Within revTPSS, monoclinic ordered Hf₀.₅Zr₀.₅S₂ in C2/m is found to have a computed lowest direct bandgap of 0.748 eV.

orthorhombic ordered In₀.₅Al₀.₅N in Pmc2₁ was studied in HSE06@PBE, where its computed lowest direct bandgap equals 2.501 eV. As measured, In0.5Al0.5N (alloy, wurtzite, P63mc) has an optical gap of 2.56 eV (film, sputtered on sapphire, degenerate n-type 10^20-10^21 cm-3, Burstein-Moss shifted).

A 2D sheet of monoclinic HfSnS₂Se₂ in Pm (thickness of 2 layers) was studied in HSE06 (remark: doubtful: the gap is so narrow that the bands may be crossed or inverted), where its computed lowest direct bandgap equals 1.075 eV.

Within PBE0@PBE, orthorhombic ordered Sn₀.₅Si₀.₅O₂ in Cmmm is found to have a computed lowest direct bandgap of 4.759 eV.

Within HSE06@PBE, hexagonal Ca₃SSe₂ in P6̄m2 is found to have a computed lowest direct bandgap of 4.150 eV.

Within AM05, the (101̄0) surface plane of trigonal In₆As₃SbP₂ in P31m (12.9 Å thick layer) is found to have a computed lowest direct bandgap of 0.993 eV.

Within GLLB-SC, SnGe2Se3 in Cm is found to have a computed lowest direct bandgap of 0.425 eV.

The (110) surface plane of zinc blende MgSe (8.4 Å thick layer) was studied in rSCAN, where its computed lowest direct bandgap equals 3.406 eV. Experimentally, bulk MgSe (zincblende, F-43m) has a band gap of 4.0 eV.

Within PBE0@PBE, the (010) surface plane of orthorhombic SnSi₂Ge₃ in Imm2 (18.2-Å-thick slab passivated with hydrogen) is found to have a computed lowest direct bandgap of 1.756 eV.

A film, in (0001) orientation, of Si₃N₄ (around 7 angstroms thick, outermost nitrogen swapped out for phosphorus) was studied in HSE06@PBE, where its computed lowest direct bandgap equals 3.080 eV.

The (112̄0) surface plane of trigonal InGaAlAs₃ in P3m1 (4.2 Å thick layer) was studied in HSE06, where its computed lowest direct bandgap equals 2.509 eV.

Within r2SCAN, the (100) surface of SiGe in Ama2 (5.9 Å film, hydrogen-capped) is found to have a computed lowest direct bandgap of 1.695 eV.